With DFT-r2SCAN, we obtain for ZnBe₃₁O₃₂ [P4̄3m, No. 215] a V/N of 7.0 Å³ per atom.

Calculations on Cs6K4Pd3Pt2C10 [C2/m] with DFT-r2SCAN yield a maximum directional lattice thermal conductivity at 300 K from the Boltzmann transport equation with r2SCAN of 6.68 W m-1 K-1.